Calculated properties

With AMSET (on r²SCAN's bands), we obtain for Cd3ZnSe4 (P-43m) (wavelength: 450, thickness: 1000, diameter: 30, bias: 2, gap: HSE06, bands: semilocal) an electron mobility (μ_e) in the PD of 487.9 cm²/Vs.